Calculated properties

Q: What does PBEsol give for P1 Ta1 [#109] (-1% [001] uniaxial strain)?
A: The energy relative to the unstrained structure is 1.274 meV atom⁻¹ and the longitudinal stress in uniaxial tension (+) or compression (−) is -2.483 GPa.

Task: estimate the PBEsol+DMFT result for V6O [P-31m].
Answer: maximum dynamically screened moment of a d shell in the paramagnetic state 0.335 μ_B, largest instantaneous d-shell magnetic moment 1.937 μ_B and quasiparticle mass enhancement 1.417

Task: estimate the LDA (VWN) result for NaCl-type TbTe ((110) biaxial strain, ε = -2%).
Answer: density of states N(E) averaged over approximately EF ± 0.2 eV 7.382 states/eV per atom, avg. Fermi velocity vF 0.463 10⁵ m/s, spin polarisation of the electronic states near the Fermi level -94.59 % and highest spin magnetic moment among all atomic sites 5.609 μ_B

Q: What does HSE06 give for Mo1 O2 Si1 [#156] (pressurized to 2 GPa)?
A: The theoretical bandgap is 0.00 eV.

Q: What does HSE06+D3 give for GeF4 [I-43m] (at 1 GPa)?
A: The theoretical bandgap is 8.02 eV.

Q: What does HSE06 give for O1 Pb1 Sc3 [#221]?
A: The density of states N(E) averaged over approximately EF ± 0.2 eV is 0.872 states/eV per atom.

Q: What does HSE06 give for Ag1 Pt5 Si1 [#123]?
A: The density of states N(E) averaged over approximately EF ± 0.2 eV is 0.606 states/eV per atom, the VRH shear modulus G is 66.24 GPa, the isotropic Young's modulus in the Voigt–Reuss–Hill (VRH) scheme is 180.2 GPa, the elastic stiffness constant C11 is 282.9 GPa, the elastic stiffness constant C12 is 209.9 GPa and the elastic stiffness constant C13 is 167.3 GPa.

Task: estimate the SevenNet-0+D3(BJ) (machine-learned potential) result for Nb1 O5 V1 [#129] (remark: doubtful: it relaxed to a cell whose proportions differ from the given one's by over 8%; without LO-TO splitting).
Answer: highest Γ-point phonon frequency 878 cm⁻¹